- bixbyite In2O3 [Ia-3], Zn on In's site next to a vacancy of In, on the In site with 6 O neighbours at a mean 2.18 Å and the In site with 6 O neighbours at a mean 2.19 Å, net spin 4 μB at charge +2 and 3 μB at charge +1: HSE06 + one-dimensional multiphonon theory (remark: the same atoms are lower as another defect; the spin is unsure; from an extrapolated curve; other routes probably dominate; such values missed their lab check badly, and real capture can be far faster) direct multiphonon capture cross-section at 300 K (electron capture at charge +2) 2.1e-17 cm², direct multiphonon capture cross-section at 150 K (electron capture at charge +2) 2.8e-18 cm², direct multiphonon capture cross-section at 450 K (electron capture at charge +2) 9.2e-17 cm², direct multiphonon capture coefficient at 300 K (electron capture at charge +2) 5.3e-10 cm³/s, activation energy of the capture cross-section near 300 K (electron capture at charge +2) 0.09 eV
- a-Si$_3$N$_4$ surface at coverages of 4.3 nm⁻² for NH$_2$ and 4.3 nm⁻² for NH, etch step (*N)2(*NH)Si(OH) + H2O(g) → (*N)(*NH)Si(OH)2 + *NH (H2O breaking the Si-N back bond (to *N), with a neighbouring group of the surface as the proton's relay), at the Si that starts bonded to O at 1.64, N at 1.71, N at 1.79 and N at 1.86 Å, whose 1.86 Å bond breaks, 1.16 nm² cell: rev-vdW-DF2//r2SCAN+rVV10 (remark: not checked against measurements; one patch of a glass that a learned potential made; one site of one small amorphous model; the surface is metastable, as it has a lower form) adsorption energy before reaction (negative if bound) -0.66 eV
- α-GaN, interstitial nitrogen paired with an aluminum-on-gallium substitution (N$_\text{i}$–Al$_\text{Ga}$), charge 0, C1 symmetry, local vibrational mode: the 5th highest of 6, in a phonon gap: r²SCAN (remark: its lab check passed, but had no case like this) harmonic wavenumber 400 cm-1, harmonic wavenumber (¹⁵N in place of ¹⁴N at the defect's N) 400 cm-1
- Ge(110) with H termination away from the reaction site, reaction SiCl3* + H* → SiCl2* + HCl(g) (elimination from an adsorbed fragment; the group's Cl leaves with the other site's H) at two bonded surface atoms (Ge-SiCl3 and Ge-H), 1.36 nm² cell: r2SCAN+rVV10 (remark: not checked against measurements; a state with two lone dangling bonds may have a lower, spin-polarized form; other bonds change too) reaction energy (to the separated products) 2.38 eV, reaction energy (to the adsorbed products, before desorption) 2.13 eV, desorption energy of the gaseous product 0.25 eV
- bare Pt(111), recoil ejection of Pt from the surface, kick along the outward normal to the Pt atom, which has 9 Pt-Pt bonds to the surface and is outermost, 0.80 nm² cell at 0 K, one trajectory after a recoil of 7.781 eV: r2SCAN molecular dynamics magnetic moment within the Pt's atomic spheres (at 21.26 fs) 0.20 μB, magnetic moment within the Pt's atomic spheres (at 38.55 fs) 0.19 μB, magnetic moment within the Pt's atomic spheres (at 61.22 fs) 0.38 μB, magnetic moment within the Pt's atomic spheres (at 82.81 fs) 0.56 μB, magnetic moment within the Pt's atomic spheres (at 114.23 fs) 0.72 μB, magnetic moment within the Pt's atomic spheres (at 150.23 fs) 0.86 μB
- amorphous oxide of Ga and Zn in the atomic ratio 1:5, Zn atom (with a share of the trapped electrons; neighbours O at 1.97, 2.12 and 2.18 Å; nearest metal Zn at 2.46 Å; 1.78 Å from the defect) at an O vacancy holding one H (charge -1; as H on metal; the missing O was bonded to 4 Zn; nearest metals Zn at 1.6 Å, Zn at 1.8 Å, Zn at 2.1 Å, Zn at 2.3 Å and Zn at 3.1 Å): r2SCAN ΔSCF (remark: not checked against measurements; a learned potential made the glass; it may ionize in a larger cell; metals trap two of the electrons, and in HSE06 such forms are almost never as stable as charge +1; without the cell's charged background, about 0.2 eV higher per unit of positive charge) core-level Zn 2p binding-energy shift (relative to its element's mean in the defect-free film) 0.20 eV
- aqueous cleavage of the Si-N bond of Si(SiH3)3-NHSiH3 (a cluster model of silicon-rich nitride) by F⁻, 3 further explicit waters, etchant at 1 mol/L, associative path: LC-ωPBE-D3(BJ)/SMD//B3LYP-D4 (remark: this method missed its lab check; the change with temperature is unreliable; the vibrations don't confirm a saddle; ωB97M-V's Si-N barriers are far below those from measured etch rates) log10 of the Eyring rate per bond in s⁻¹ (80 °C, 1 mol/L of etchant) -1.1
- Nb on Hf's site near the interface of amorphous HfO2 on amorphous SiO2, 0.2 Å into the amorphous HfO2 from interface 2, at a site bonded to 7 O: HISS (remark: one site in one model; a metastable level in HSE06; not converged with the cell's size; the same calculation in HSE06 missed its lab check) transition level above valence band of amorphous HfO2 (-1/-2) 5.27 eV
- Zn$_2$SnO$_4$ (P$_{4122}$) with 12.5% Ge substitution for Sn (1.5×10²¹ cm⁻³), periodic array of neutral dopants, at the undoped r2SCAN lattice, no spin-orbit coupling: HSE06 on r2SCAN geometries (remark: not checked against measurements) number of free carriers per dopant in the host's bands 0.00, calculated band gap of the undoped host 3.226 eV, calculated gap between the doped cell's filled and empty bands (at the sampled k-points) 3.163 eV
- hydroxylated m-HfO$_2$(001) (7.6 μ-OH per nm²), band of the bend of OH bonded to two Hf (mixed with the antisymmetric Hf-O stretch of O bonded to three Hf; the 4th highest in wavenumber of 4 such; one mode per cell) at the reacting site after the step O-H* + O-HfCl3* → (O)2HfCl2* + HCl (earlier: HfCl4 binds at O-H and loses Cl as HCl; one surface proton had also moved), 1.1 nm² cell: GGA-PBEsol (remark: such values missed their lab check in r2SCAN+rVV10; the product may have lower forms) harmonic wavenumber 730 cm-1
- Si3Ge (P-4m2) with Pb on 3.12% of the Ge sites (3.8×10²⁰ cm⁻³), ordered alloy, periodic array of neutral dopants, at the undoped r2SCAN lattice: r²SCAN (remark: not checked against measurements) mean linear lattice strain if the cell were freed 0.163 %, lattice strain along c if the cell were freed 0.169 %, lattice strain perpendicular to c if the cell were freed 0.160 %, linear lattice strain per dopant density 4.33 Å³, calculated change in the band gap from the dopants' lattice strain alone 0.010 eV
- m-ZrO$_2$($\bar{1}$11) fluorinated to 18.0 F per nm², ligand transfer F* + AlCl2(CH3) → Cl* + AlFCl(CH3), which hands Cl to a top Zr atom (originally bonded to 5 F and 3 O), 1.33 nm² cell: r2SCAN+rVV10 (remark: the starting site has a lower form; the surface is metastable, as it has a lower form) length of the new Cl-Zr bond in the product 2.36 Å